Compound; Case; Method; Remark; Result
undercoordinated Si atom with three O neighbours near the interface of 4H-SiC/SiO₂ on the polar faces of the 4H-SiC; 4.6 Å into the amorphous SiO2 from interface 1, the Si face, (0001), of 4H-SiC against SiO2, total charge 0, reaction: Si-H + HF → Si-F + H2; DFT-r2SCAN; "one path at one site in one model; not checked against measurements"; "IS energy vs. isolated neutral passivated site + HF(g) -0.31 eV; transition-state energy ETS referenced to the isolated neutral passivated dangling bond and HF(g) 1.27 eV; final-state energy minus the summed energies of the separate neutral passivated site and gas-phase HF molecule -1.41 eV; reaction energy from isolated reactants to isolated products -1.45 eV"
three-coordinated Si defect (2 × N, 1 × O neighbors) near the interface of Si(001) with Si₂N₂O; 3.4 Å into the amorphous Si2N2O from interface 2, total charge 0, reaction: Si-H + HF → Si-F + H2; r2SCAN+rVV10; "one path at one site in one model; the reactants have a lower arrangement; not checked against measurements"; IS energy vs. isolated neutral passivated site + HF(g) -0.12 eV
a Si dangling bond (backed by three O) near the interface of SiO2 on Si(001) (model 2); 2.6 Å into the amorphous SiO2 from interface 1, total charge 0, reaction: Si-H + HF → Si-F + H2; RPBE; "one path at one site in one model; not checked against measurements"; "IS energy vs. isolated neutral passivated site + HF(g) 0.03 eV; transition-state energy ETS referenced to the isolated neutral passivated dangling bond and HF(g) 1.78 eV; final-state energy minus the summed energies of the separate neutral passivated site and gas-phase HF molecule -0.93 eV; reaction energy from isolated reactants to isolated products -1.16 eV"